Computed values

CuSiP$_{2}$ (I$\bar{4}$2d, No. 122), on the lattice of CuGeP2 by DFT (PBEsol) → lowest zone-centre optic mode frequency (negative when imaginary) 105.7 cm-1
Ta$_{3}$NaCs$_{2}$O$_{9}$ (P$\bar{3}$m1, No. 164) by r2SCAN+D3(BJ)-ATM → lowest zone-centre optic mode frequency (negative when imaginary) -185.2 cm-1, average ε$_{∞}$ 5.367, orientationally averaged refractive index in the long-wavelength limit 2.317, birefringence (n$_{e}$ − n$_{o}$) -0.007
Na$_{2}$K$_{2}$STe (P4mm, No. 99) by DFT (PBEsol) → lowest zone-centre optic mode frequency (negative when imaginary) 60.47 cm-1, average ε$_{∞}$ 4.037, orientationally averaged refractive index in the long-wavelength limit 2.009
Sn2BiSbSe5 (R3m) by r2SCAN+rVV10 → lowest zone-centre optic mode frequency (negative when imaginary) 24.33 cm-1
KNa2SbO4 (I-42m), on the lattice of RbNa2SbO4 by DFT (PBEsol) → lowest zone-centre optic mode frequency (negative when imaginary) 85.48 cm-1, average ε$_{∞}$ 2.834, orientationally averaged refractive index in the long-wavelength limit 1.683, birefringence (n$_{e}$ − n$_{o}$) 0.015
ordered Ga$_{0.4}$Al$_{0.6}$As (Cm, No. 8), at 2 GPa by DFT (PBEsol) → lowest zone-centre optic mode frequency (negative when imaginary) 67.33 cm-1, average ε$_{∞}$ 10.71, orientationally averaged refractive index in the long-wavelength limit 3.272
Pb3MgSe2Te2 (R3m), on the lattice of Pb3CdSe2Te2 by DFT (PBEsol) → lowest zone-centre optic mode frequency (negative when imaginary) 38.69 cm-1
MoB (I41/amd), +1.5% shear strain between [110] and [001] by DFT (PBEsol) → lowest zone-centre optic mode frequency (negative when imaginary) 163.6 cm-1
RuB2 (Pmmn), +0.5% biaxial strain in the (100) plane by DFT (r2SCAN) → lowest zone-centre optic mode frequency (negative when imaginary) 138.8 cm-1
BaHfBi2O8 (C2/m) by r2SCAN+D3(BJ)-ATM → lowest zone-centre optic mode frequency (negative when imaginary) 55.50 cm-1
ZnNb2B6 (P6/mmm) by DFT (PBEsol) → lowest zone-centre optic mode frequency (negative when imaginary) 112.4 cm-1, ρ$_{ph}$(300 K) in the ab plane 12.26 micro-ohm cm, c-axis resistivity due to electron-phonon scattering at room temperature 33.18 micro-ohm cm, electron-phonon coupling strength λ 0.381, mean free path l$_{e}$ of conduction electrons at room temperature 9.502 nm
ZrAu2Al (P63/mmc) by PET-OMat-S (machine-learned potential) → lowest zone-centre optic mode frequency (negative when imaginary) 55.27 cm-1
ordered ZnS$_{0.6}$Te$_{0.4}$ (C2, No. 5), +1.5% uniaxial strain along [010] by Stillinger-Weber (force field) → lowest zone-centre optic mode frequency (negative when imaginary) 104.7 cm-1
Bi$_{4}$In$_{4}$HgSe (R3m, No. 160) by DFT (r2SCAN) → lowest zone-centre optic mode frequency (negative when imaginary) 15.18 cm-1
anti-ThCr2Si2-type BiLa$_{2}$O$_{2}$, -1.6% biaxial strain in the (001) plane by hybrid DFT (HSE06) → lowest zone-centre optic mode frequency (negative when imaginary) 59.48 cm-1
ZnRbCsTe (F$\bar{4}$3m, No. 216) by r2SCAN+D3(BJ)-ATM → lowest zone-centre optic mode frequency (negative when imaginary) 43.74 cm-1, average ε$_{∞}$ 5.864, orientationally averaged refractive index in the long-wavelength limit 2.421, birefringence (n$_{e}$ − n$_{o}$) 0.000
IrLaC$_{2}$ (Cmcm, No. 63) by PET-OMat-S (machine-learned potential) → lowest zone-centre optic mode frequency (negative when imaginary) 81.17 cm-1
CoIrRuNb (Pmmm, No. 47) by DFT (PBEsol) → lowest zone-centre optic mode frequency (negative when imaginary) 145.8 cm-1
PdAu4Sn (C2/m), +1.5% biaxial strain in the (010) plane by DFT (r2SCAN) → lowest zone-centre optic mode frequency (negative when imaginary) 31.01 cm-1
InGa4AlN6 (P3m1) by DFT (r2SCAN) → lowest zone-centre optic mode frequency (negative when imaginary) 64.81 cm-1, average κ$_{L}$ at room temperature 84.67 W m-1 K-1, κ$_{L}$ (⊥ c, 300 K) 106.4 W m-1 K-1, mean κ$_{lat}$ of the monoisotopic crystal at room temperature 92.12 W m-1 K-1
SnFeLa$_{2}$ (R3m, No. 160) by PET-OMat-S (machine-learned potential) (remark: not the ground state) → lowest zone-centre optic mode frequency (negative when imaginary) 96.58 cm-1
Cd$_{4}$BeSSe$_{4}$ (Imm2, No. 44) by PET-OMat-S (machine-learned potential) → lowest zone-centre optic mode frequency (negative when imaginary) 34.30 cm-1
Cd4SnS3Se2 (Imm2) by DFT (r2SCAN) → lowest zone-centre optic mode frequency (negative when imaginary) 28.59 cm-1
In$_{3}$Pd$_{3}$Pt$_{3}$Sc$_{2}$Zr (Imm2, No. 44), -1% biaxial strain in the (100) plane by PET-MAD-S 1.6 (machine-learned potential) → lowest zone-centre optic mode frequency (negative when imaginary) -44.20 cm-1
SnCdAg$_{2}$Se$_{2}$Te$_{2}$ (Fmm2, No. 42) by DFT (r2SCAN) → lowest zone-centre optic mode frequency (negative when imaginary) 24.51 cm-1, average κ$_{L}$ at room temperature 0.986 W m-1 K-1, mean κ$_{lat}$ of the monoisotopic crystal at room temperature 0.990 W m-1 K-1
magnesium indium selenide (I$\bar{4}$2m, No. 121), -0.8% biaxial strain in the (110) plane by hybrid DFT (HSE06) → lowest zone-centre optic mode frequency (negative when imaginary) 65.98 cm-1
CuPt$_{2}$Sc (I4/mmm, No. 139) by DFT (PBEsol) → lowest zone-centre optic mode frequency (negative when imaginary) 110.3 cm-1
WMoVC3 (P-6) by hybrid DFT (HSE06) → lowest zone-centre optic mode frequency (negative when imaginary) 200.3 cm-1
chalcopyrite zinc tin arsenide (I$\bar{4}$2d, No. 122), -1.6% uniaxial strain along [001] by DFT (r2SCAN) → lowest zone-centre optic mode frequency (negative when imaginary) 65.28 cm-1
MgPbSn₂Te₄ (P2/m) by PET-OMAD-S (machine-learned potential) → lowest zone-centre optic mode frequency (negative when imaginary) 29.75 cm-1
Ba2SrCl6 (P-62m) by DFT (LDA) → lowest zone-centre optic mode frequency (negative when imaginary) 66.33 cm-1
MoNa$_{2}$OBr$_{5}$ (I4mm, No. 107) by DFT (r2SCAN) (remark: not the ground state; doubtful: it relaxed to a cell whose proportions differ from the given one's by over 8%) → lowest zone-centre optic mode frequency (negative when imaginary) -44.64 cm-1